gaseous HfCp2Br, name: bromobis(cyclopentadienyl)hafnium by ωB97X-D3(BJ) -> shortest Hf–C bond length (central atom to ligand) 2.448 Å, maximum Hf–C distance (central atom to ligand) 2.498 Å, Hf–Br separation 2.555 Å, ∠Br–Hf–Cp 112 °, ∠Cp–Hf–Cp 136 °
gaseous HfCp2Me2⁺, doublet, cation of: bis(cyclopentadienyl)dimethylhafnium by ωB97X-D3(BJ) -> shortest Hf–C bond length (central atom to ligand) 2.232 Å, maximum Hf–C distance (central atom to ligand) 2.579 Å, angle between two Hf–C bonds 89 °, ∠(C–Hf–Cp)_min 102 °, max ∠(C–Hf–Cp) 108 °, ∠Cp–Hf–Cp 134 °